{"compound": "CdZn2O3", "space_group": "Cc", "method": "r2SCAN", "root-mean-square displacement of Cd along one axis at 0 K [Å]": 0.042, "root-mean-square displacement of Zn along one axis at 0 K [Å]": 0.044, "root-mean-square displacement of O along one axis at 0 K [Å]": 0.056}
{"compound": "Br₃K₂Tl", "space_group": "#71", "method": "r²SCAN+rVV10", "root-mean-square displacement of K along one axis at 0 K [Å]": 0.067, "root-mean-square displacement of Tl along one axis at 0 K [Å]": 0.048, "root-mean-square displacement of Br along one axis at 0 K [Å]": 0.058}